Task: estimate the r2SCAN result for NaCuUS3 [No. 63].
Answer: Cu 3d PDOS per atom integrated over occupied states 9.6, occupied Cu 3d band center relative to the valence band maximum -2.60 eV, U 6d PDOS per atom integrated over occupied states 2.4, U 5f PDOS per atom integrated over occupied states 2.9, occupied U 5f band center relative to the valence band maximum -0.74 eV and S 3p PDOS per atom integrated over occupied states 4.7

Q: What does r2SCAN give for WAl [No. 227]?
A: The W 5d PDOS per atom integrated over occupied states is 5.2, the E_F-referenced center of mass of the occupied W 5d partial DOS is -2.55 eV, the Al 3p PDOS per atom integrated over occupied states is 2.2 and the E_F-referenced center of mass of the occupied Al 3p partial DOS is -4.25 eV.

Task: estimate the r2SCAN result for Y5Mg4Ag [No. 123].
Answer: Y 4d PDOS per atom integrated over occupied states 2.4, E_F-referenced center of mass of the occupied Y 4d partial DOS -1.18 eV, Ag 4d PDOS per atom integrated over occupied states 9.7 and E_F-referenced center of mass of the occupied Ag 4d partial DOS -5.14 eV

Task: estimate the r2SCAN result for ZrAg4Zn5 [No. 123].
Answer: Zr 4d PDOS per atom integrated over occupied states 3.6, E_F-referenced center of mass of the occupied Zr 4d partial DOS -1.58 eV, Ag 4d PDOS per atom integrated over occupied states 9.9, E_F-referenced center of mass of the occupied Ag 4d partial DOS -5.34 eV, Zn 3d PDOS per atom integrated over occupied states 10 and E_F-referenced center of mass of the occupied Zn 3d partial DOS -7.64 eV

Task: estimate the r2SCAN result for Ba4Ta2WO12 [No. 160].
Answer: O 2p PDOS per atom integrated over occupied states 5.0 and occupied O 2p band center relative to the valence band maximum -1.96 eV

Q: What does r2SCAN+U give for CoAl3O6 [No. 146]?
A: The Co 3d PDOS per atom integrated over occupied states is 7.2, the occupied Co 3d band center relative to the valence band maximum is -1.72 eV, the Al 3p PDOS per atom integrated over occupied states is 0.6, the occupied Al 3p band center relative to the valence band maximum is -4.21 eV, the O 2p PDOS per atom integrated over occupied states is 5.1 and the occupied O 2p band center relative to the valence band maximum is -2.99 eV.

Task: estimate the r2SCAN result for Ta5W [C2/m].
Answer: Ta 5d PDOS per atom integrated over occupied states 4.0, E_F-referenced center of mass of the occupied Ta 5d partial DOS -1.83 eV, W 5d PDOS per atom integrated over occupied states 5.0 and E_F-referenced center of mass of the occupied W 5d partial DOS -2.02 eV

Task: estimate the r2SCAN+rVV10 result for Na2PdCl5 [Cmcm].
Answer: Pd 4d PDOS per atom integrated over occupied states 8.5, E_F-referenced center of mass of the occupied Pd 4d partial DOS -3.34 eV, Cl 3p PDOS per atom integrated over occupied states 5.5 and E_F-referenced center of mass of the occupied Cl 3p partial DOS -2.71 eV

Q: What does r2SCAN give for Sr2AmTaO6 [No. 14]?
A: The Am 6d PDOS per atom integrated over occupied states is 1.2, the occupied Am 6d band center relative to the valence band maximum is -4.71 eV, the Am 5f PDOS per atom integrated over occupied states is 6.3, the occupied Am 5f band center relative to the valence band maximum is -0.82 eV, the Ta 5d PDOS per atom integrated over occupied states is 2.4 and the occupied Ta 5d band center relative to the valence band maximum is -5.58 eV.

Task: estimate the r2SCAN+rVV10 result for RbHg2InBr8 [No. 2].
Answer: In 5p PDOS per atom integrated over occupied states 1.5, Br 4p PDOS per atom integrated over occupied states 5.5 and occupied Br 4p band center relative to the valence band maximum -1.54 eV

Task: estimate the r2SCAN result for MgPdAg [No. 194].
Answer: Pd 4d PDOS per atom integrated over occupied states 9.7, E_F-referenced center of mass of the occupied Pd 4d partial DOS -2.86 eV, Ag 4d PDOS per atom integrated over occupied states 9.9 and E_F-referenced center of mass of the occupied Ag 4d partial DOS -5.01 eV

Task: estimate the r2SCAN+U result for RbW3Cl9 [P-3].
Answer: Rb 4p PDOS per atom integrated over occupied states 6.0, occupied Rb 4p band center relative to the valence band maximum -9.64 eV, W 5d PDOS per atom integrated over occupied states 4.5, occupied W 5d band center relative to the valence band maximum -2.87 eV, Cl 3p PDOS per atom integrated over occupied states 5.4 and occupied Cl 3p band center relative to the valence band maximum -2.95 eV